{"compound": "amorphous In-Ga-Zn oxide (In:Ga:Zn = 2:3:1)", "system": "metal with a share of the trapped electrons at interstitial H (charge -1; with two electrons trapped on metals)", "method": "HSE06 ΔSCF on r²SCAN geometries", "remark": "not checked against measurements; a learned potential made the glass; some sites may ionize in a larger cell; some sites include a lasting rearrangement of the glass; most sites are probably less stable than at charge +1", "Zn 2p binding energy shift scatter (1σ, 4 sites where the selected atom is Zn) [eV]": 0.44}
{"compound": "amorphous In-Zn oxide (In:Zn = 1:2)", "system": "metal atom (of those within 4 Å) whose 1s level changes most at interstitial H (charge +1)", "method": "LAK ΔSCF on r²SCAN geometries", "remark": "not checked against measurements; a learned potential made the glass; some sites aren't minima in HSE06; some sites include a lasting rearrangement of the glass", "Zn 2p binding energy shift scatter (1σ, 21 sites where the selected atom is Zn) [eV]": 0.24}